optB88-vdW//rev-vdW-DF2 run on CH₃N* dissociation to CH₂N* and H* on NiSi(010) with mixed Ni/Si termination (indexed with b < a < c) (remark: not checked against measurements) finished: reaction energy for separately adsorbed reactants and products = 0.48 eV
rev-vdW-DF2 run on CH₃O adsorbates on η2-CuAl(001) with Al/Cu termination, b < c < a axis convention, 1.23 nm² of surface per periodic cell (remark: the surface itself rearranges; may be far too high, as forms that rebuild the surface were set aside) finished: φ (coverage 8.9 nm⁻²) = 2.79 eV, mean net charge per adsorbate from Bader analysis, coverage 8.9 per nm² = -0.88 e, φ (coverage 9.7 nm⁻²) = 3.06 eV, mean net charge per adsorbate from Bader analysis, coverage 9.7 per nm² = -0.88 e